DFT results

Q: What does HSE12s give for ZnAuCuPd2 in Cmcm (fixed Pd2AgAuZn cell)?
A: The calculated band gap is 0.0 eV.

Task: estimate the LDA result for SnAlAgSc in Pmmm.
Answer: bulk modulus 97 GPa

Task: estimate the HSE06 result for Al2InN2As in P3m1 (fixed GaAl2N2As cell).
Answer: density of states within about 0.4 eV of the Fermi level 0.195 states/eV per atom

Q: What does HSE06 give for SnPb3S4 in C2/m (C2/m-type order, 46% pairs of dissimilar atoms)?
A: The density is 6.913 g/cm³, the mean distance to the nearest neighbour is 2.940 Å, the lattice constant a is 14.53 Å, the lattice constant b is 8.389 Å, the lattice constant c is 7.262 Å and the β of the conventional cell is 109.5 °.

Q: What does TM give for CeLi2N2 in P-3m1?
A: The calculated band gap is 1.2 eV.

Task: estimate the r²SCAN result for Cs6TeSO8F2 in F-43m (biaxial ε∥ = -1.5%, (111) plane).
Answer: volume 24 Å³ per atom

Task: estimate the rev-vdW-DF2 result for VWTa2Te8 in P3m1 (biaxial ε∥ = +1.6%, (0001) plane) (remark: doubtful).
Answer: density of states within about 0.4 eV of the Fermi level 0.550 states/eV per atom and energy relative to the unstrained cell 5.056 meV/atom

Task: estimate the HSEsol result for PdTaTe4 in Cm (biaxial ε∥ = +1%, (100) plane).
Answer: calculated band gap 0.0 eV

Task: estimate the AM05 result for VSTe in I212121 (remark: doubtful: it includes the strain energy of another functional's geometry).
Answer: formation energy -0.2 eV per atom

Q: What does r²SCAN give for MnBa2P2O8 in C2/m (remark: doubtful)?
A: The hole mass (harmonic mean over directions) is 1.960 m_e.

Q: What does SevenNet-l3i5 (machine-learned potential) give for Rb2PdHg2Cl8 in C2/m?
A: The formation energy is -1.1 eV per atom.

Task: estimate the AM05 result for V2Ce in P6/mmm (fixed LuV2 cell).
Answer: magnetic moment 0.2 μB per atom

Task: estimate the Stillinger-Weber (force field) result for Zn4Cd2S2TeSe3 in Cm (+2% [001] uniaxial strain).
Answer: energy relative to the unstrained cell 2.847 meV/atom and uniaxial stress, positive in tension 1.890 GPa

Q: What does TM give for Bi2NiPdLa2 in P-6m2?
A: The density of states within about 0.2 eV of the Fermi level is 0.471 states/eV per atom.

Task: estimate the PBEsol result for Bi3O4Br in P4/mmm (remark: doubtful).
Answer: hole mass (harmonic mean over directions) 2.943 m_e

Task: estimate the HSE06 result for GaCuAu2 in P4/mmm.
Answer: formation energy -0.1 eV per atom

Q: What does rigid-ion Morse (force field) give for Sn2CaSrO6 in P4/mmm (remark: without LO-TO splitting)?
A: The highest zone-center phonon is 836 cm⁻¹.

Q: What does PBEsol give for Ag3AsO4 in R3c (+1% uniaxial strain along [11-20])?
A: The energy relative to the unstrained cell is 0.087 meV/atom and the uniaxial stress, positive in tension is 0.279 GPa.

Task: estimate the vdW-DF-C09 result for WMoB4 in R-3m (R-3m-type order, 14% pairs of dissimilar atoms).
Answer: density of states within about 0.4 eV of the Fermi level 0.287 states/eV per atom

Task: estimate the PBEsol result for MgGeTeO6 in P312.
Answer: bulk modulus 131 GPa

Q: What does PBEsol give for Zn5STe4 in I-4?
A: The onset of strong absorption (10 per μm) is 2.487 eV, the reflectance at 589 nm is 30.78 %, the refractive index at 589 nm is 3.479, the extinction coefficient at 589 nm is 0.212, the refractive index at 193 nm is 1.402 and the extinction coefficient at 193 nm is 2.492.

Task: estimate the PBEsol+D3(BJ) result for Sn3Pb5O8 in I4mm.
Answer: calculated smallest direct gap 0.824 eV

Q: What does PBEsol give for Li2NiFe in P4mm?
A: The density is 4.172 g/cm³, the mean distance to the nearest neighbour is 2.463 Å, the lattice constant a is 2.507 Å, the lattice constant c is 8.130 Å and the mean distance from the Li site to its 12 nearest neighbours is 2.758 Å.

Task: estimate the SevenNet-0 (machine-learned potential) result for HfMoFe in Imma.
Answer: shear modulus (Hill average) 40.09 GPa, Young's modulus (Hill average) 111.1 GPa, Poisson's ratio (Hill average) 0.386, longitudinal speed of sound in a polycrystal 4.357 km/s, transverse speed of sound in a polycrystal 1.880 km/s and elastic Debye temperature 250.3 K